Compound, Symmetry, System, Method, Remark, Result
Ru₂PtAl₃, "P2/m, no. 10", -, DFT-PBEsol, -, volume per atom 13.4 A^3/atom
WPdCo, "Cmcm, no. 63", -, DFT-r2SCAN, -, mean density of states in a window of roughly ±0.2 eV centred on E_F 0.727 states/eV per atom
Hf₃As₄, "I4̄3d, no. 220", -, DFT-HSE06, -, formation enthalpy -0.94 eV/atom
Cs₂Sn₂Te₅S, "P1, no. 1", -, DFT-PBEsol, -, ρ 4.946 g/cm3; avg. NN distance r_NN 2.828 angstrom; lattice constant a 7.697 angstrom; b lattice parameter 7.773 angstrom; lattice parameter c 8.109 angstrom; mean nearest-neighbour distance of S 2.434 angstrom
BiSbSeTe2, P2/m, +1.5% uniaxial strain along [010], rVV10, -, lowest Γ-point phonon frequency excluding acoustic modes (imaginary reported as negative) 38.88 1/cm
Hf₂ZrN, "Immm, no. 71", at the lattice parameters of Hf₂TiN, rVV10, -, mean density of states in a window of roughly ±0.2 eV centred on E_F 0.650 states/eV per atom; mean Fermi speed 3.663 10⁵ m/s
Zr₃Mo₂, "R3̄m, no. 166", -, DFT-PBEsol, -, lowest Γ-point phonon frequency excluding acoustic modes (imaginary reported as negative) 128.3 1/cm; e-ph resistivity at room temperature (I ∥ ab) 64.06 μΩ-cm; phonon resistivity ρ_ph parallel to c at room temperature 30.58 μΩ-cm; λ 0.785; electron mean free path λ (300 K) 2.576 nm
Li₂PbTe₃, "Imm2, no. 44", -, DFT-r2SCAN, without LO-TO splitting, ω_max(Γ) 334 1/cm
BaWAs₃, "C2/m, no. 12", -, DFT-r2SCAN, -, volume per atom 29.0 A^3/atom
TaSi₃Ge₄, "R3m, no. 160", -, rSCAN, -, mean density of states in a window of roughly ±0.2 eV centred on E_F 0.495 states/eV per atom
Cd₂Mg₂SSe₃, "P3m1, no. 156", -, PET-OMAD-S (machine-learned potential), -, second-order elastic constant C44 12.02 GPa; Poisson's ratio (Hill) 0.377; isotropic aggregate V_P 4.005 km s⁻¹; S-wave velocity of the polycrystalline material 1.781 km s⁻¹; Debye temperature (elastic) 201.3 K
PbSi4C5, I-4m2, -, PET-MAD-S 1.6+D3(BJ) (machine-learned potential), -, formation enthalpy 0.13 eV/atom